With hybrid DFT (HSE06), we obtain for RbKAgP [P21/m] a mean Ag-site bond distance (CN = 2) of 2.452 angstrom.

Calculations on RbKAgAs [P21/m] with hybrid DFT (HSE06) yield a mean Ag-site bond distance (CN = 2) of 2.546 angstrom.